Simulation summary

Task: estimate the DFT-HSE06 result for the Hf_Al–V_O pair in corundum (Al2O3) (ground-state configuration in each charge state) (remark: the supercell may bias an open shell's anisotropy; not checked against measurements).
Answer: rate of change of formation energy with (001) in-plane biaxial tensile strain at charge 0 -202 meV/%, minimum ∂E_form/∂ε over orientations, uniaxial tension along [100] with lateral relaxation, charge state 0 -89 meV/% and rate of change of the formation energy with uniaxial-stress tensile strain along [100], q = 0, highest value over orientations -34 meV/%

Q: What does HSEsol give for the F_O–Y_Hf pair in monoclinic HfO2 (ground-state configuration in each charge state) (remark: the supercell may bias an open shell's anisotropy; not checked against measurements)?
A: The strain derivative of the defect formation energy, dE_f/dε, for biaxial tension in the (001) plane, q = +1, E_F at the VBM is -109 meV/% and the strain coefficient of the formation energy for uniaxial stress along [100], tension positive, charge state q = +1, E_F = VBM is -26 meV/%.

Task: estimate the DFT-r2SCAN result for vanadium substituting for Ga in β-Ga2O3 (C2/m, monoclinic) (ground-state configuration in each charge state) (remark: the supercell may bias an open shell's anisotropy; not checked against measurements).
Answer: strain derivative of the defect formation energy, dE_f/dε, for biaxial tension in the (001) plane, q = +1, E_F at the VBM 19 meV/% and strain coefficient of the formation energy for uniaxial stress along [100], tension positive, charge state q = +1, E_F = VBM 21 meV/%

Task: estimate the DD-r2SCAN result for the Au_Si defect in low quartz (SiO2) (ground-state configuration in each charge state) (remark: the supercell may bias an open shell's anisotropy; depends on the cell's size; not checked against measurements).
Answer: rate of change of formation energy with (001) in-plane biaxial tensile strain at charge 0 -82 meV/%, minimum ∂E_form/∂ε over orientations, uniaxial tension along [100] with lateral relaxation, charge state 0 -65 meV/% and rate of change of the formation energy with uniaxial-stress tensile strain along [100], q = 0, highest value over orientations 18 meV/%